First-principles data

[DFT (LDA)] BaO (barium monoxide) in No. 129, in the unit cell of PbO: me* = 0.43 m₀; vs measured: unstrained BaO (phase not stated): electron mass = 0.86 m_e (500 to 700 K, polaron, Hall mobility)
[DFT-r2SCAN] BaSrMn2O6 in No. 187, +2.4% strain along [1-100], no Poisson relaxation (remark: not the ground state): me* = 0.97 m₀
[TPSS] Ag2PbGeTe4 in No. 40, -0.8% (001) biaxial strain: me* = 0.40 m₀
[DFT-PBEsol] WMoO6 in No. 25, ε_[001] = +1.5%, uniaxial (remark: doubtful: the gap is so narrow that the bands may be inverted): me* = 0.22 m₀
[DFT-PBE] MgZn4O5 in Cm, -1% biaxial strain in the (100) plane: me* = 0.19 m₀
[DFT (LDA)] LaH2F in No. 191 (remark: doubtful): me* = 1.33 m₀
[DFT-r2SCAN] ZrSiO4 (zirconium orthosilicate) in No. 216: me* = 0.66 m₀
[DFT-PBEsol] zinc blende boron monoarsenide, +2.25% [110]/[001] shear strain (remark: doubtful): me* = 0.30 m₀